{"compound": "bare Ru(0001) versus methylated amorphous SiO2 (SiOCH model) with 2.8 Si-CH3 per nm² and 1.4 OH per nm²", "system": "initial uptake of bis(ethylcyclopentadienyl)ruthenium after the inhibitor 1,2,4-triazole (100 Pa; a full layer wherever it stays), precursor pressure of 10 Pa", "method": "transition-state theory on r²SCAN+rVV10 (no better than guessing on published processes)", "remark": "this method missed its lab check on sticking probabilities; first steps on ideal surfaces, not a film's selectivity; one patch of a glass that a learned potential made; the slab may have a lower form; this approach missed its lab check on selectivity; uptake on Ru(0001) is rough; uptake on SiOCH may be too high", "log10(R_Ru(0001)/R_SiOCH) for uptake at 250 °C": 14.2, "log10(R_Ru(0001)/R_SiOCH) for uptake at 350 °C": 11.1}